Relaxed structures from a DFT study of the aqueous oxidation of the Si-H bond of Si(OSiH3)2(SiH3)-H (a cluster model of silicon's native oxide) by peracetic acid with HF; 3 further explicit waters, its parts already together, multistep oxidation

They can include metastable forms and fragments. Learned potentials proposed many of the starting structures.

The reactants' complex (2 C, 1 F, 21 H, 8 O and 4 Si atoms, singlet), relaxed in B3LYP-D4 in a continuum of water:
36
pbc="F F F"
Si 2.706 0.683 -1.46
O 1.117 0.23 -1.285
Si 0.242 -1.127 -0.914
Si -0.731 -1.956 -2.876
O 1.266 -2.244 -0.293
Si 1.948 -2.984 1.013
H -0.737 -0.732 0.121
O 0.174 3.68 0.547
O 0.983 2.638 1.101
C 0.284 1.747 1.833
C 1.194 0.745 2.471
O -0.926 1.794 1.951
F -3.771 -0.543 0.572
O -2.398 -0.402 2.558
O -3.078 1.178 -1.481
O -0.66 2.454 -1.58
H 3.441 0.445 -0.197
H 3.327 -0.101 -2.553
H 2.708 2.123 -1.797
H 0.328 -2.282 -3.867
H -1.516 -3.185 -2.586
H -1.641 -0.935 -3.461
H 3.243 -2.334 1.321
H 1.04 -2.872 2.181
H 2.166 -4.409 0.675
H -0.196 3.238 -0.297
H 1.441 1.112 3.481
H 2.125 0.62 1.905
H 0.661 -0.209 2.568
H -1.545 2.02 -1.487
H -1.808 0.383 2.43
H -3.185 -0.5 1.406
H -3.091 0.619 -2.273
H -1.803 -1.166 2.617
H -0.03 1.707 -1.603
H -3.279 0.566 -0.742

The products' complex (2 C, 1 F, 21 H, 8 O and 4 Si atoms, singlet), relaxed in B3LYP-D4 in a continuum of water:
36
pbc="F F F"
Si -2.232 -1.025 -1.988
O -1.153 -1.131 -0.751
Si -0.744 -1.57 0.77
Si -2.352 -2.998 1.683
O 0.719 -2.29 0.707
Si 1.965 -2.854 -0.214
H 0.255 0.231 1.784
O -0.628 -0.229 1.715
O 0.285 1.908 -1.435
C 1.081 1.021 -1.742
C 1.216 0.475 -3.132
O 1.904 0.464 -0.875
F -1.272 3.986 1.908
O -1.597 2.062 0.531
O 1.684 1.105 1.666
O 1.4 3.677 2.346
H -2.478 0.4 -2.301
H -1.665 -1.705 -3.176
H -3.504 -1.681 -1.596
H -1.92 -3.47 3.024
H -3.655 -2.295 1.82
H -2.542 -4.178 0.798
H 3.213 -2.163 0.181
H 2.108 -4.307 0.046
H 1.689 -2.636 -1.652
H 2.432 0.746 2.17
H 1.064 -0.615 -3.109
H 0.49 0.946 -3.804
H 2.24 0.653 -3.497
H 0.449 3.881 2.208
H -1.405 1.246 1.05
H 1.606 2.068 1.923
H -1.423 3.143 1.308
H 1.796 0.816 0.063
H -0.9 2.057 -0.169
H 1.875 4.266 1.74

An intermediate (2 C, 1 F, 21 H, 8 O and 4 Si atoms, singlet), relaxed in B3LYP-D4 in a continuum of water:
36
pbc="F F F"
Si 0.477 -3.365 0.464
O 0.287 -1.717 0.307
Si -1.133 -0.843 0.661
Si -2.666 -0.605 -1.105
O -1.96 -2.263 1.25
Si -2.83 -2.796 2.519
H -1.18 -0.11 1.958
O -0.241 0.799 0.217
O 0.207 0.853 -1.149
C 0.048 2.057 -1.723
C 0.474 2.015 -3.16
O -0.391 3.032 -1.141
F 3.681 0.619 0.98
O 1.534 1.857 1.679
O 2.597 -0.716 -0.65
O 1.295 4.243 0.797
H 0.374 -3.811 1.872
H -0.469 -4.12 -0.388
H 1.857 -3.633 -0.01
H -4.052 -0.66 -0.559
H -2.573 0.637 -1.92
H -2.536 -1.758 -2.042
H -2.453 -2.083 3.77
H -4.286 -2.592 2.292
H -2.586 -4.25 2.707
H 3.21 0.006 0.237
H 1.109 2.888 -3.366
H 1.002 1.086 -3.406
H -0.432 2.095 -3.782
H 0.694 4.024 0.054
H 1.536 2.838 1.368
H 1.729 -1.035 -0.276
H 2.421 1.443 1.46
H 2.345 -0.135 -1.388
H 0.823 1.38 1.088
H 2.087 4.623 0.384
